Crystal & System & Theory & Remark & Result \\
\hline
clean GaN(10-10) & Pt atom (in C8H13Pt; bonded to 4 C, and to N and Ga of the surface) of reacted Pt(MeCp)Me3 (split into C8H13Pt (on Ga and N) and CH3 (on Ga)), adsorbate coverage of 1.01 per nm² & r2SCAN ΔSCF on r2SCAN+rVV10 geometries & its lab check passed, but had no case like this; its calibration, in a metal, may not carry over; other products may be lower; less sure for a transition metal in a compound & core-level Pt 4f7/2 binding energy (from the vacuum level of the adsorbate-free surface, calibrated to one measured line) 78.01 eV \\
clean Pt(111) & surface Pt atom (bonded to H and 9 Pt, and to Si of the adsorbate; 0.2 Å above the adsorbate-free surface's top heavy atom) beside reacted SiHMe3 (split into C3H9Si (on Pt) and H (on Pt)), adsorbate coverage of 0.94 per nm² & PBEsol ΔSCF on r2SCAN+rVV10 geometries & its lab check passed, but had no case like this; other products may be lower & core-level Pt 4f7/2 binding energy (from the Fermi level, calibrated to one measured line) 71.43 eV; core-level Pt 4f7/2 binding-energy shift (relative to the substrate's own line) 0.37 eV \\